the reaction CHOH* → COH* + H* on Al-terminated D023-ZrAl3(110) by harmonic transition-state theory on optB88-vdW//rev-vdW-DF2 (remark: the same calculation in rev-vdW-DF2 missed its lab check on barriers) -> lg(k$_{fwd}$/s⁻¹) at 200 °C 1.9, lg(k$_{fwd}$/s⁻¹) at 300 °C 3.8, lg(k$_{fwd}$/s⁻¹) at 400 °C 5.1, log10 of the reverse reaction rate per site in s⁻¹ at unit coverages and 300 °C 7.6
a-InGaO (In:Ga = 1:5), In atom (bonded to 5 O and 1 H; to 5 O without the defect; 1.88 Å from the defect) at an O vacancy holding one H (charge -1; as H on metal; the missing O was bonded to 1 In and 2 Ga; nearest metals In at 1.9 Å, Ga at 2.0 Å, Ga at 2.8 Å, Ga at 3.5 Å and Ga at 3.6 Å) by DFT (r2SCAN) (remark: such values missed their lab check, which had only other elements; a learned potential made the glass; it may ionize in a larger cell; metals trap two of the electrons, and in HSE06 such forms are almost never as stable as charge +1) -> ¹¹⁵In quadrupolar coupling constant C_Q 259 MHz, EFG asymmetry parameter η 0.53
pristine (0001) surface of hexagonal La$_{2}$O$_{3}$, ordered monolayer of the amine C10H6F17N (R-NH2 → RNH2*, R = 1H,1H,2H,2H-perfluorodecyl), molecular coverage 3.74 nm⁻², 2 per periodic cell by rev-vdW-DF2 (remark: not checked against measurements) -> reaction energy per molecule relative to the uncoated surface and gas-phase molecules (negative = favorable) -1.33 eV, areal reaction energy ΔE/A (uncoated surface and gas as reference, ΔE < 0 favorable) -5.0 eV/nm²
VN in P$\bar{6}$m2, Rh dopant on a vanadium site by RPBE on r²SCAN geometries (remark: not checked against measurements) -> dissolution energy of Rh with elemental bulk Rh and V as reference states 4.32 eV